Calculated properties

[r²SCAN] β-Si3N4 (P63/m), N on Si's site, charge +1 (remark: such values missed their lab check): initial-state N 1s core-level shift ΔEB with respect to the perfect crystal for the atom at 0.0 Å from the defect centre = 9.17 eV, mean N 1s BE shift vs. defect-free bulk in the initial-state approximation (3 atoms 1.5 Å from the defect centre, lower-valued of 2 groups at this distance) = 2.39 eV, initial-state ΔEB(N 1s) w.r.t. perfect crystal (one atom at r = 1.5 Å from defect center, higher-valued of 2 site types at this r) = 2.45 eV, initial-state N 1s core-level shift ΔEB with respect to the perfect crystal for the atom at 3.1 Å from the defect centre = 0.35 eV, initial-state N 1s core-level shift ΔEB with respect to the perfect crystal for the atom at 3.3 Å from the defect centre = 0.46 eV, initial-state N 1s core-level shift ΔEB with respect to the perfect crystal for the atom at 3.4 Å from the defect centre = 0.41 eV